Calculated properties

* gas-phase dissociation GaMe2(CF3)⁺ → GaMe(CF3) + CH3⁺: ωB97M-V//ωB97X-D3(BJ) (remark: not checked against measurements) dissociation energy D_0 3.99 eV